Simulation summary

When tetragonal perovskite SrSnO₃ is calculated with rigid-ion Morse (force field), the lowest ω_opt(Γ) (< 0 if imaginary) is -25.26 cm-1.

We ran BLYP on wurtzite AlP in P63mc (+1% uniaxial strain along [1-100]) and found that its cell volume per atom is 22.2 Å³ per atom.

We ran LAK on Ag₃CdNiSe₄ in P-43m, #215 (magnetic ordering: ferromagnetic) and found that its formation energy is -0.16 eV per atom.

We ran MACE-MPA-0 (machine-learned potential) on Mg₂HgIn₂Pb in Pm, #6 and found that its formation energy is -0.05 eV per atom.

We ran HSE06@PBE on MgCd₂ZnO₄ in Pm, #6 and found that its computed VBM–CBM gap is 2.04 eV.

When TiSiC₂ in P3m1, #156 (uniaxial [0001] strain of -2%) is calculated with MACE-MPA-0 (machine-learned potential), the strain energy per atom is 3.517 meV atom⁻¹ and the applied uniaxial stress (σ > 0 for tension) is -4.641 GPa.

We ran PBEsol on Na2PtI6 in Fm-3m and found that its cell volume per atom is 36.2 Å³ per atom.

We ran PBEsol on a 2D sheet of AlCl₃ (ε_biax = +2% in plane) and found that its CBM depth below vacuum is 2.41 eV.